Simulation summary

## GaN (wurtzite), Zn content 16.7% and Ti content 16.7% of cation sites, stress-free, Ga32Zn8Ti8N48 SQS supercell, one configuration
DFT-LDA results
remark: the same calculation in r2SCAN+rVV10 missed its lab check
electronic dielectric constant in the basal plane: 6.66
optical dielectric constant along the c-axis: 6.97

## a-In-Zn-O (cation ratio In:Zn = 1:5), Zn atom (bonded to 4 O at 1.94 to 2.12 Å), melt-quench model no. 1, without defects
HSE06 on r2SCAN geometries results
remark: such values missed their lab check; a learned potential made the glass
nuclear quadrupole coupling constant C_Q of ⁶⁷Zn: 38.2 MHz

## rutile TiO2 (P42/mnm, #136), Ta in an interstitial position (Ta(i))
DD-RSH-CAM results
remark: a lower state may be missing; spin-orbit coupling matters here, and is left out; less sure for a partly filled d or f shell; an unsure finite-size correction; the guest may have taken a host atom's site; this method missed its lab check
(+5/+4) transition level above the valence band: 3.41 eV
(+5/+4) transition level below the conduction band: 0.67 eV

## amorphous In-Ga-Zn oxide (In:Ga:Zn = 2:2:1), O atom (bonded to 3 In; 2.58 Å from the defect) at interstitial H (charge -1; as H on metal; nearest metals Zn at 1.9 Å, In at 1.9 Å, In at 2.1 Å, In at 3.2 Å and In at 3.3 Å)
LAK on r2SCAN geometries results
remark: such values missed their lab check; a learned potential made the glass; usually not the lowest form at this charge
C_Q (e²qQ/h) of ¹⁷O: 2.54 MHz